Simulation summary

Q: What does LAK on r²SCAN geometries give for a Ga atom (with a share of the trapped electrons; neighbours O at 1.86, 1.90 and 1.97 Å; nearest metal In at 2.72 Å; 3.58 Å from the defect) at interstitial H (charge -1; as a hydroxyl; nearest metals Ga at 2.6 Å, Ga at 2.6 Å, Zn at 3.1 Å, Zn at 3.1 Å and Zn at 3.2 Å) in amorphous InGaZnO4 (cooled at 3 K/ps) (remark: such values missed their lab check; a learned potential made the glass; metals trap two of the electrons, and in HSE06 such forms are almost never as stable as charge +1; includes a lasting rearrangement of the glass)?
A: The NQCC C_Q for Ga-71 is -18.3 MHz and the electric-field-gradient (EFG) asymmetry η is 0.42.